According to r2SCAN-D4/SMD//B3LYP-D4 with no outer waters, the aqueous conversion of [Pb(C6H6O7)(H2O)5] (distorted pentagonal pyramidal, singlet, ligand bound by 1 carboxyl O, protonated at alcohol O and carboxyl O) to [Pb(C6H6O7)(H2O)3] (square pyramidal, singlet, ligand bound by 1 alcohol OH and 1 carboxyl O, protonated at carboxyl O and coordinated alcohol O) (balanced by liquid water; ligand, in any protonation state: citrate) (remark: not checked against measurements) has a standard Gibbs energy change at 25 °C of -1.1 kJ/mol.
At the r2SCAN level, Zn on Al's site in alpha-Al2O3 (R-3c) (net spin 2 μB at charge +1 and 1 μB at charge 0) (remark: this method missed its lab check) shows a transition level above valence band (+1/0) of 0.24 eV and a transition level below conduction band (+1/0) of 6.91 eV.